tantalum ruthenium carbide (TaRuC₂) [P4/mmm, No. 123] / PBEsol / density of states within about 0.2 eV of the Fermi energy 0.747 states/eV per atom / avg. Fermi velocity vF 2.586 10⁵ m/s / spin polarization near the Fermi level -11.87 % / maximum local spin moment 0.306 μB
Ga6P3As2Sb [Cm] / GFN1-xTB (tight binding) / atomic volume 24 Å³ per atom
intermetallic IrRu [P4/mmm, No. 123] / PET-OMat-S (machine-learned potential) / atomic volume 14 Å³ per atom
TaW2ReSe8 [Pmm2], -0.8% uniaxial strain along [001] / PBE+D3(BJ) / longest center-to-vertex distance in the Se coordination polyhedron 2.567 angstrom / average lateral strain 0.133 %
intermetallic PtPdZn₂ [Pmmm, No. 47] / PET-OMAD-S (machine-learned potential) / atomic volume 14 Å³ per atom
SnSiO3 [P2/c] / SevenNet-l3i5 (machine-learned potential) / G_VRH 43.61 GPa / Young's modulus (Voigt–Reuss–Hill average) 107.3 GPa / maximum zone-centre phonon frequency ω_max of the modelled cell 999.8 1/cm / Voigt-Reuss-Hill Poisson ratio ν_VRH 0.230 / longitudinal sound velocity vl (polycrystalline) 5.186 km s⁻¹ / vt (polycrystal) 3.071 km s⁻¹
CaCdC2O6 [R-3] / PBEsol / calculated band gap Eg 3.5 eV
karelianite (V₂O₃) / LDA / magnetic moment per atom 0.4 Bohr magnetons per atom
InGa₃TeSe₃ [P3m1, No. 156], -1.5% biaxial strain parallel to (0001) / PBE+D3(BJ) / calculated band gap Eg 0.7 eV
zirconium hafnium oxide (ZrHfO₄) [P2₁/c, No. 14] / PBEsol / minimum optical phonon frequency ω_min at the Γ point (imaginary modes negative) 85.80 1/cm
intermetallic YPtGa₃ [I-4m2, No. 119] / SevenNet-l3i5 (machine-learned potential) (remark: without LO-TO splitting) / top zone-centre optical mode 263 1/cm
La2Ru6InSi3 [Pmm2], -3% uniaxial strain along [001] / PBEsol / atomic volume 17 Å³ per atom
zirconium tin sulfide (ZrSnS₄), free-standing 2D crystal / WC / ionisation energy 6.6 eV
NiAl7 [I4/mmm], +2.4% biaxial strain in the (001) plane / PBEsol (remark: without LO-TO splitting) / top zone-centre optical mode 352 1/cm
CaSrTa2O6 [P4/mmm] / r2SCAN / calculated band gap Eg 0.0 eV
MnTiO₂Br₂ [Pmm2, No. 25], at the lattice parameters of MnZrO₂Br₂ / rev-vdW-DF2 / magnetic moment per atom 0.0 Bohr magnetons per atom
GeSi4 [R3m], +0.75% biaxial strain in the (0001) plane / GFN1-xTB (tight binding) / atomic volume 23 Å³ per atom
intermetallic Ag₃Zn [Pm-3m, No. 221] / PET-OMAD-S (machine-learned potential) / formation energy per atom 0.0 eV per atom
GaB₃P₄ [P-43m, No. 215] / GFN1-xTB (tight binding) / atomic volume 15 Å³ per atom
Mg3SbH3 [Pm-3m] / PET-MAD-S 1.6 (machine-learned potential) / atomic volume 21 Å³ per atom
SnSi₃C₄ [P3m1, No. 156], +3% biaxial (0001) strain at constant perpendicular cell length / HSE06@PBE / calculated min. direct gap 3.536 eV
LuOBr [P4/nmm, No. 129] / PBEsol / B0 31 GPa
AgNi2Sn [Pmm2] / LDA / calculated band gap Eg 0.0 eV
Cs₄SnGeBr₁₂ [R-3m, No. 166], shear strain of +3.38% between the [1-100] and [0001] directions / HSE06@PBE / calculated band gap Eg 2.0 eV